Calculated properties

We ran r2SCAN meta-GGA on neutral La(i) in SrLaIr in P3m1 (27-atom cell, from the pure elements) and found that its defect formation energy is 0.79 eV.

When HfTi3P2 in I4mm is calculated with SevenNet-0 (machine-learned potential), the energy of formation is -1.13 eV/atom.